Computed values

Compound, Space group, Functional, Remark, Result
Cu3Bi, #221, DFT-r2SCAN, -, shear modulus G 26.6 GPa; elastic modulus (E) 73.5 GPa; transverse contraction ratio 0.38; ρ 10.6 g/cm³; incompressibility K 103 GPa; elastic anisotropy (universal index) 0.19
Nb2PtAl, #123, DFT-r2SCAN, -, 4d-projected electron count per Nb site in the occupied bands 4.3; centroid of the occupied Nb 4d PDOS (EF = 0) -2.32 eV; 5d-projected electron count per Pt site in the occupied bands 8.9; centroid of the occupied Pt 5d PDOS (EF = 0) -3.96 eV; 3p-projected electron count per Al site in the occupied bands 2.3; centroid of the occupied Al 3p PDOS (EF = 0) -3.29 eV
C26H30N2NiO4P2S4, #2, r2SCAN+rVV10 shifted to the HSE06 gap, -, refractive index n (λ → ∞) 1.82; optical permittivity ε_opt 3.32; real refractive index (589 nm) 1.87; Δn(λ → ∞) 0.182; birefringence value (Δn) at λ = 589 nm 0.205; Abbe no. 23
TiV4W3, #123, DFT-r2SCAN, -, wavelength of the dip in reflectivity 400 nm; R at the reflectance dip 52 %
Ca2PtCu, #38, DFT-r2SCAN, -, N(EF) with SOC 0.35 per eV per atom; atomization energy per atom with SOC 3.89 eV/atom
La2ZnTi2O8, #115, DFT-r2SCAN, -, avg. Bader charge (La) 2.13 e; avg. Bader charge (Zn) 1.37 e; avg. Bader charge (Ti) 2.31 e; avg. Bader charge (O) -1.28 e
Ra2PoF2, I4/mmm, r2SCAN shifted to the HSE06 gap + SOC, -, "no(589 nm) 2.56; n (E ∥ c, λ = 589 nm) 2.29"
C14H12ClNO3, P-1, r2SCAN+rVV10, -, electron effective mass along an axis tilted 17 degrees from [101] 2.5 m₀; electron effective mass along an axis tilted 9 degrees from [110] 7.5 m₀; electron effective mass along an axis tilted 19 degrees from [1−1−1] 34 m₀
CaEu(OH)2Cl2, P3m1, r2SCAN shifted to the HSE06 gap, -, photon energy hν at the 1 per micron onset of direct absorption 3.32 eV; computed offset of the absorption onset above the band gap 0.64 eV; photon energy hν at the 10 per micron onset of direct absorption 3.46 eV; coefficient of direct absorption for 589 nm light 0.00 per μm; ideal PCE at 0.5 μm absorber thickness (direct transitions only) 2.1 %
PdAu5Zn6, #65, DFT-r2SCAN, -, mean imaginary part of the interband dielectric function from 800 to 2500 nm 14
Cs4La3USe8, R-3m, r2SCAN+rVV10, -, m* of holes parallel to the (001) plane 46 m₀
Tl2UOs3O12, #166, DFT-r2SCAN, -, mean local plus induced spin moment per Os atom 1.2 μB
C9H6CoN8O2, #5, r2SCAN+rVV10, -, atomic volume 10 Å³/atom
Rb5GaCl6, #12, r2SCAN+rVV10, -, average electron effective mass 1.30 m₀
Ba2CuAu6Bi, #12, DFT-r2SCAN, -, unscreened Drude plasma frequency ħω_p 3.22 eV; lowest principal unscreened plasma frequency 2.11 eV; energy of the lowest-lying plasmon 9.04 eV; negative of the ratio of the real to the imaginary part of the permittivity at 633 nm 0.41; solar absorptance αs (opaque) 41 %; visible light transmittance of a 10 nm film 31 %
La3CuAl3Ge2, #189, DFT-r2SCAN, -, minimum copper–aluminum bond distance d_min 2.72 angstrom; minimum aluminum–germanium bond distance d_min 2.95 angstrom; minimum lanthanum–copper bond distance d_min 2.96 angstrom
Rb3LaSc2Se6, #12, r2SCAN+rVV10, -, atomic volume 29 Å³/atom
Cu3NbTe3S, #160, r2SCAN+rVV10, -, energy offset between the first and second valence bands 0.17 eV
lead orthovanadate, #166, DFT-r2SCAN, -, me* (∥ ab) 5.5 m₀; effective electron mass in the c direction 4.6 m₀
Th3Al2, #127, DFT-r2SCAN, -, 6d-projected electron count per Th site in the occupied bands 3.0; centroid of the occupied Th 6d PDOS (EF = 0) -1.45 eV; 5f-projected electron count per Th site in the occupied bands 0.4; centroid of the occupied Th 5f PDOS (EF = 0) -0.85 eV; 3p-projected electron count per Al site in the occupied bands 1.9; centroid of the occupied Al 3p PDOS (EF = 0) -1.72 eV
Sr4ZnIn2, #166, DFT-r2SCAN, -, Sr 4d partial density of states at the Fermi level per eV per Sr atom 0.52; Zn 3d partial density of states at the Fermi level per eV per Zn atom 0.007; In 5s partial density of states at the Fermi level per eV per In atom 0.013; In 5p partial density of states at the Fermi level per eV per In atom 1.44
Co2GaAl, #225, DFT-r2SCAN, "metallic, and in good metals electrons carry most of the heat", electron thermal conductivity ke at 300 K (WF law) 150 W/(m K); Pugh's ratio B/G 1.51; longitudinal sound velocity 6.58 km s⁻¹; shear wave velocity 3.90 km s⁻¹; average speed of sound 4.32 km s⁻¹; T_Debye 569 K; minimum lattice thermal conductivity 1.6 W/(m K)
Sr4Pd3Au, #25, DFT-r2SCAN, -, imaginary part of the interband dielectric function at 0.5 eV 16; imaginary part of the interband dielectric function at 0.75 eV 20; imaginary part of the interband dielectric function at 1 eV 21; imaginary part of the interband dielectric function at 1.25 eV 17; imaginary part of the interband dielectric function at 1.5 eV 15; imaginary part of the interband dielectric function at 2 eV 13
FeGa(BO3)2, #148, DFT-HSE06, -, computed smallest direct gap 3.70 eV
Sc2AgSn, #123, DFT-r2SCAN, -, avg. Bader charge (Sc) 1.38 e; avg. Bader charge (Ag) -1.26 e; avg. Bader charge (Sn) -1.50 e
TlVO2(TeO3), #33, DFT-r2SCAN, -, 5s-projected electron count per Te site in the occupied bands 1.3; mean energy of the filled tellurium 5s states measured from the valence band edge -8.12 eV; 5p-projected electron count per Te site in the occupied bands 1.8; mean energy of the filled tellurium 5p states measured from the valence band edge -4.21 eV; 2p-projected electron count per O site in the occupied bands 4.8; mean energy of the filled oxygen 2p states measured from the valence band edge -2.65 eV
Pd8CuAu3, #1, DFT-r2SCAN, -, ħω_p 4.38 eV; rms band velocity at the Fermi level 3.25 ×10⁵ m/s; λ × ρ0 11.4 ×10⁻¹⁶ Ω m²; plasma frequency along the direction where it is lowest 3.98 eV; maximum plasma frequency 4.84 eV; ρ0λ along the best axis 9.65 ×10⁻¹⁶ Ω m²
Cs3AlTe3, #14, r2SCAN+rVV10, -, mean energy of the filled tellurium 5p states measured from the valence band edge -1.00 eV
HfTiAl2, #123, DFT-r2SCAN, -, ρλ product along the least favorable axis 11.2 ×10⁻¹⁶ Ω m²
Li4AlTcO6, #5, DFT-r2SCAN, -, Fermi-level density of states 0.039 per eV per atom
Ir3Te2Se4, #12, DFT-r2SCAN, -, ρλ product along the least favorable axis 107 ×10⁻¹⁶ Ω m²
SrPtP, #198, DFT-r2SCAN, -, solar absorptance αs (opaque) 55 %; visible light transmittance of a 10 nm film 36 %; mean imaginary part of the interband dielectric function from 800 to 2500 nm 25